FeCoNi [I4mm] by SevenNet-l3i5 (machine-learned potential) → min. optical phonon freq. at Γ (imag. as negative) 223.7 cm⁻¹
MgGe₂Br₆ [P-3m1] by rVV10 → min. optical phonon freq. at Γ (imag. as negative) 17.04 cm⁻¹
wurtzite cadmium(II) sulfide [P6₃mc] by Stillinger-Weber (force field) → min. optical phonon freq. at Γ (imag. as negative) 96.47 cm⁻¹
ordered Si₀.₅Ge₀.₂₅Sn₀.₂₅ [P3m1], ε_biax = +3% in the (0001) plane, all other strains zero by GGA-PBE → min. optical phonon freq. at Γ (imag. as negative) 61.21 cm⁻¹
BN, sheet, +1.6% biaxial strain in its plane by GFN1-xTB (tight binding) → min. optical phonon freq. at Γ (imag. as negative) 707.7 cm⁻¹
Ru₂B₃ [P6₃/mmc], ε_biax = +1% in the (0001) plane, all other strains zero by PET-MAD-S 1.6 (machine-learned potential) → min. optical phonon freq. at Γ (imag. as negative) 103.1 cm⁻¹
CsCl-type CsAu [Pm-3m], -2.4% uniaxial strain along [001] by SevenNet-l3i5+D3(BJ) (machine-learned potential) → min. optical phonon freq. at Γ (imag. as negative) 59.50 cm⁻¹
HfSi [Cmmm] by RPBE → min. optical phonon freq. at Γ (imag. as negative) 88.15 cm⁻¹
Al4SbPAs2 [Pm], +1.5% uniaxial strain along [001] by GGA-PBEsol → min. optical phonon freq. at Γ (imag. as negative) 52.77 cm⁻¹
calcium nitride fluoride (Ca₂NF) [P-3m1] by PBE+D3(BJ) → min. optical phonon freq. at Γ (imag. as negative) 20.21 cm⁻¹
2H-aluminum monophosphide by revPBE+D3(BJ) → min. optical phonon freq. at Γ (imag. as negative) 94.90 cm⁻¹, relative permittivity ε_r (electronic contribution, averaged over directions) 8.052; vs measured: AlP (F-43m): electronic permittivity 7.5 (300 K)
ordered Al₀.₇₅In₀.₂₅N [Pm-3m] by LDA → min. optical phonon freq. at Γ (imag. as negative) 189.9 cm⁻¹
MoCo₂ [Fd-3m] by PET-OMat-S (machine-learned potential) → min. optical phonon freq. at Γ (imag. as negative) -43.05 cm⁻¹
pyrite-type MgTe2 [Pa-3], +1.5% biaxial strain in the (111) plane by PET-OMat-S+D3(BJ) (machine-learned potential) → min. optical phonon freq. at Γ (imag. as negative) 56.50 cm⁻¹
ordered In₀.₂₅Ga₀.₇₅Se₀.₆₂₅S₀.₃₇₅ [P3m1] by SevenNet-0+D3(BJ) (machine-learned potential) → min. optical phonon freq. at Γ (imag. as negative) 11.47 cm⁻¹
TiNbO₄ [Pca2₁] by MACE-MPA-0 (machine-learned potential) → min. optical phonon freq. at Γ (imag. as negative) 72.73 cm⁻¹
hafnium(IV) selenide (HfSe₂) [P2₁/c], (100)-plane biaxial strain: +2% by GGA-PBE → min. optical phonon freq. at Γ (imag. as negative) 45.44 cm⁻¹
tetrataenite (NiFe), (100)-plane biaxial strain: +3% by GGA-PBEsol → min. optical phonon freq. at Γ (imag. as negative) 188.1 cm⁻¹
FePd [R-3m] by SevenNet-0 (machine-learned potential) → min. optical phonon freq. at Γ (imag. as negative) 100.1 cm⁻¹
molybdenum(IV) sulfide (MoS₂), 2D sheet, -0.8% in-plane uniaxial strain perpendicular to the shortest lattice vector by SevenNet-l3i5 (machine-learned potential) → min. optical phonon freq. at Γ (imag. as negative) 245.2 cm⁻¹
wurtzite GaN [P63mc], -1.5% biaxial strain in the (0001) plane by PET-OMat-S (machine-learned potential) → min. optical phonon freq. at Γ (imag. as negative) 138.6 cm⁻¹
ScYN₂ [P4/mmm] by PET-OMat-S (machine-learned potential) → min. optical phonon freq. at Γ (imag. as negative) -118.7 cm⁻¹
ceria (cerium(IV) oxide) by GGA-PBEsol → min. optical phonon freq. at Γ (imag. as negative) 279.8 cm⁻¹, relative permittivity ε_r (electronic contribution, averaged over directions) 7.818, isotropically averaged refractive index n(λ → ∞) 2.796, birefringence (n_e − n_o) 0.000; vs measured: electronic permittivity 5.31 (fluorite), refractive index 2.42 (at 589 nm)
WO3 [Cmcm], -2% uniaxial strain along [100] by MACE-MPA-0 (machine-learned potential) → min. optical phonon freq. at Γ (imag. as negative) -76.84 cm⁻¹